According to optB88-vdW, a neutral aluminum vacancy (site 1 of 2) in YNi2Al3 (P6/mmm) (supercell size: 36 atoms) has an average DOS within approximately ±0.4 eV of the Fermi level of 0.508 states/eV per atom.

According to HSEsol, a neutral Pd vacancy (site 3 of 3) in Pd3NiGe4 (Pm) (32-atom cell) has an average DOS within approximately ±0.4 eV of the Fermi level of 0.244 states/eV per atom.